DFT results

| Formula | Symmetry | Functional | Result |
|---|---|---|---|
| NaFeCmWO6 | P2_1 | r²SCAN+U | minimum tungsten–oxygen bond distance d_min 1.81 Å; minimum iron–oxygen bond distance d_min 2.05 Å; minimum sodium–oxygen bond distance d_min 2.32 Å; Cm–O nearest-neighbor distance 2.33 Å |
| TlTaOI4 | C2 | r²SCAN+rVV10 | number of electrons in occupied 2p states per O atom 4.8; occupied O 2p band center relative to the valence band maximum -4.26 eV; number of electrons in occupied 5p states per I atom 5.2; occupied I 5p band center relative to the valence band maximum -1.95 eV |